Computed values

compound	space group	method	remark	result
WMo2S6	P-6m2	r²SCAN + SOC	-	spin-splitting energy ΔE (VB) 0.00 meV; conduction band spin-splitting energy 3 meV
ordered PbZr0.6Ti0.4O3	R3m	hybrid DFT (HSE06)	-	computed lowest direct bandgap 3.88 eV; computed band-gap energy (incl. SOC) 3.67 eV; computed smallest direct gap including spin–orbit coupling (SOC) 3.67 eV
Ca2Ir4PtB4	Fmmm	DFT (r2SCAN)	-	bulk modulus 196 GPa
Hf3Ni2CuAl3	P-62m	DFT (r2SCAN)	metallic, and in good metals electrons carry most of the heat	K/μ 3.05; compressional wave velocity 4.81 km s⁻¹; shear sound velocity 2.30 km s⁻¹; Debye sound velocity vD 2.59 km s⁻¹; Debye temperature 308 K; minimal lattice thermal conductivity (k_min) 0.84 W m⁻¹ K⁻¹
CoPdSb6	C2/m	r²SCAN+rVV10	-	absolute value of the spin moment μS at the Co site (SOC included) 0.33 μB; net spin moment μS from a spin-orbit calculation 0.36 μB per formula unit
AcLiMgSe3	P21/m	DFT (r2SCAN)	-	electric field gradient (EFG) Vzz at lithium nuclei 0.021 ×10²¹ V/m²; EFG asymmetry parameter η at the Li site 0.35; magnitude of the Li quadrupole coupling constant 0.020 MHz; highest Li NQR frequency 0.010 MHz; electric field gradient (EFG) Vzz at magnesium nuclei -0.61 ×10²¹ V/m²; EFG asymmetry parameter η at the Mg site 0.51
Au2HfPd6	P42/mnm	DFT (r2SCAN)	-	g(EF) 0.37 per eV per atom
InNZr3	C2/m	DFT (r2SCAN)	-	CIELAB lightness L* 78; colour parameter a* -1; b* (CIELAB color) 2; metric chroma C*ab 2
C2SSbSc4	P-6m2	DFT (r2SCAN)	-	electric field gradient (EFG) Vzz at sulfur nuclei 2.07 ×10²¹ V/m²; EFG asymmetry parameter η at the S site 0.00; magnitude of the S quadrupole coupling constant 3.48 MHz; highest S NQR frequency 1.74 MHz
Pd4PtSn3Sr2	P-4m2	DFT (r2SCAN)	-	PDOS(EF) of strontium 4d orbitals per eV per atom of Sr 0.40; PDOS(EF) of palladium 4d orbitals per eV per atom of Pd 0.31; PDOS(EF) of platinum 5d orbitals per eV per atom of Pt 0.52; PDOS(EF) of tin 5s orbitals per eV per atom of Sn 0.058; PDOS(EF) of tin 5p orbitals per eV per atom of Sn 0.63
Chevrel-phase Mo6NdSe8	-	DFT (r2SCAN)	-	Nd 5d PDOS per atom integrated over occupied states 1.8; Mo 4d PDOS per atom integrated over occupied states 5.2; centroid of the occupied Mo 4d PDOS (EF = 0) -2.45 eV; Se 4p PDOS per atom integrated over occupied states 4.4; centroid of the occupied Se 4p PDOS (EF = 0) -3.54 eV
C12H17NO7	C2	r²SCAN+rVV10 shifted to the HSE06 gap	-	direct absorption edge (α = 1 μm⁻¹) 6.72 eV; computed absorption edge offset above Eg 0.17 eV; direct absorption edge (α = 10 μm⁻¹) 7.70 eV; α_dir(589 nm) 0.00 per μm; ideal solar conversion efficiency of a 0.5 micron thick PV cell without phonon-assisted absorption 0.0 %
Al3CuPd2	P-3m1	DFT (r2SCAN)	-	optical absorption per unit volume of a small spherical particle in water between 400 and 700 nm 21 μm²/μm³; optical absorption per unit volume of a small spherical particle in water between 700 and 1350 nm 5.4 μm²/μm³
Ir6Ni5W	Immm	hybrid DFT (HSE06)	-	computed bandgap 0.0 eV
Y4CuGe8	Pmm2	DFT (r2SCAN)	-	reflectance at 450 nm 50 %; reflectance at 550 nm 52 %; reflectance at 633 nm 55 %; reflectance at 650 nm 55 %
CsMgSe3Y	Cmcm	r²SCAN+rVV10	-	Cs 5p PDOS per atom integrated over occupied states 6.0; normalized first moment of the occupied Cs 5p projected density of states about the VBM -7.70 eV; Y 4d PDOS per atom integrated over occupied states 1.8; Se 4p PDOS per atom integrated over occupied states 5.0; normalized first moment of the occupied Se 4p projected density of states about the VBM -1.48 eV
KCaSbS4	P21/m	r²SCAN+rVV10	-	NN Sb–S separation 2.31 Å; NN Ca–S separation 2.88 Å; NN K–S separation 3.12 Å
Au4SrTe	F-43m	DFT (r2SCAN)	-	reflectance at 450 nm 52 %; reflectance at 550 nm 56 %; reflectance at 633 nm 56 %; reflectance at 650 nm 57 %
AsS2	C2/m	r²SCAN+rVV10	-	S–S nearest-neighbor distance 2.06 Å; NN As–S separation 2.25 Å
Y6Ru5Au	Immm	DFT (r2SCAN)	-	modulus of rigidity (G) 48.1 GPa; modulus of elasticity in tension 127 GPa; ν 0.32; D_calc 8.53 g/cm3; bulk modulus 115 GPa; A^U 0.17
D022 NbNi3	-	DFT (r2SCAN)	-	Re εr at 633 nm wavelength 18; imaginary part of the dielectric constant at a wavelength of 633 nm 36
N4Sc2YZr	R3m	DFT (r2SCAN)	-	Im ε_inter at ħω = 3 eV 4.2; Im ε_inter at ħω = 5 eV 5.5
LaO7Si2Ti	C2	r²SCAN+U	-	mean local plus induced spin moment per Ti atom 1 μB
Au2BaZn	R-3m	DFT (r2SCAN)	metallic, and in good metals electrons carry most of the heat	K/μ 2.56; compressional wave velocity 2.99 km s⁻¹; shear sound velocity 1.51 km s⁻¹; Debye sound velocity vD 1.70 km s⁻¹; Debye temperature 172 K; minimal lattice thermal conductivity (k_min) 0.39 W m⁻¹ K⁻¹